DFT results

Compound; Space group; System; Method; Remark; IP [eV]; experiment
Cs2GeCl4Br2; I4/mmm, No. 139; (100) surface plane, 11.1 Å thick layer; hybrid DFT (HSE06); -; 7.44; -
Sb3AsS6; Pmc21, No. 26; nanosheet, 1-layer; vdW-DF2; doubtful; 6.18; -
YScCS; R3m, No. 160; (11-20) surface plane, 5.3 Å thick layer; r2SCAN+D3(BJ)-ATM; -; 3.28; -
WMo4S10; Cm, No. 8; nanosheet, 2L; HSE06+D3(BJ); doubtful; 5.89; -
In2SeS; -; neutral V_In (next to 1 In, 2 S and 1 Se) in a sheet, 32 atoms per supercell; hybrid DFT (HSE06); doubtful; 6.39; -
Li2TeF6; P-31m, No. 162; (11-20) surface plane, 10.1 Å thick layer; DFT-PBEsol; -; 7.24; -
KIrS2; R-3m, No. 166; (11-20) surface plane, 7.4 Å thick layer; hybrid DFT (HSE06); -; 4.11; -
Ca2SnTe3; Immm; (010) surface, 9.5 Å film; DFT-PBEsol; -; 4.48; -
ScAgTe2O8; Cmmm, No. 65; (010) surface plane, 10.7 Å thick layer; HSE03; -; 6.52; -
Cu2O; Cmcm, No. 63; (110) surface plane, 13.1 Å thick layer; DFT (LDA); -; 5.80; Cu2O (Pn-3m): ionisation energy = 5.15 eV (photoemission threshold)
MgSiPAs; Cc; (010) surface, 8.3 Å film; HISS; -; 5.90; -
MgC2; -; (110) slab, ca. 14 Å thick, outermost carbon exchanged for silicon; TASK; -; 5.67; -
BaMgF4; -; (010) film, about 7 Å thick, with H for the outermost F; hybrid DFT (HSE06); -; 6.20; -
Mg2TaN3; Cmc21, No. 36; (100) surface plane, 15.2 Å thick layer; DFT (r2SCAN); -; 4.90; -
AgBS2; C2/c, No. 15; (001) surface plane, 9.2 Å thick layer; HSEsol; -; 6.63; -
ZrNbNO3; P21, No. 4; (100) surface plane, 14.9 Å thick layer; HISS; -; 8.38; -